DFT results

formula  symmetry  method  magnetisation [T]  spin polarisation at Fermi level [%]
Fe3RhSb8  P2/m  r2SCAN meta-GGA  0.054  14
La4AgIn3  P4/mmm  r2SCAN meta-GGA  0.003  12